First-principles data

With an optimally tuned hybrid with spin-orbit coupling, we obtain for CsSb5S8 (space group Cm) a computed band-gap energy of 1.49 eV.